Within GGA-PBEsol, NbFe2Co8 (C2/m) ([010], [100] shear strain component = +5.4%) is found to have an average nearest-neighbor distance of 2.383 Å, a smallest first-neighbour distance of iron of 2.369 Å and a largest Fe–ligand distance in the first coordination shell of 2.579 Å.
FeCo3Pt4Ni6 (Pm) was studied in r²SCAN+rVV10, where its E_f equals 0.00 eV per atom.